DFT results

A15 V3Au [Pm-3n], Sb substituting for Au, 25% Sb by DFT-LDA => density of states within about 0.4 eV of the Fermi energy 1.226 states/eV per atom
Zr3NbAl12 [P4mm], Ge substituting for Al (site 2 of 8), 1 in 24 by r²SCAN+D3(BJ)-ATM => density of states within about 0.4 eV of the Fermi energy 0.301 states/eV per atom
Ti5S4 [I4/m], Se substituting for S, 1 in 12 by vdW-DF-cx => density of states within about 0.4 eV of the Fermi energy 0.766 states/eV per atom
IrIn8O8 [I4/mmm], neutral O vacancy, 34-atom cell by r²SCAN+D3(BJ)-ATM => density of states within about 0.4 eV of the Fermi energy 0.128 states/eV per atom, net spin magnetic moment per cell 0.000 Bohr magnetons, largest on-site spin moment 0.000 Bohr magnetons
TiIrZn2 [F-43m] by r²SCAN => density of states within about 0.4 eV of the Fermi energy 0.620 states/eV per atom
Sr3Pt [P6_322, #182] by HSE (remark: doubtful: the average over energy may be far from the value at the Fermi level itself, and can even change the other way) => density of states within about 0.4 eV of the Fermi energy 0.533 states/eV per atom
Mg2RuSn [P63/mmc] by GGA-PBEsol (remark: doubtful: the average over energy may be far from the value at the Fermi level itself, and can even change the other way) => density of states within about 0.4 eV of the Fermi energy 0.602 states/eV per atom
B2 CoFe [Pm-3m], Sb substituting for Fe, 1 in 16 by GGA-PBEsol => density of states within about 0.4 eV of the Fermi energy 0.940 states/eV per atom, spin polarisation near the Fermi level -63.81 %, net spin magnetic moment per cell 67.48 Bohr magnetons, largest on-site spin moment 2.745 Bohr magnetons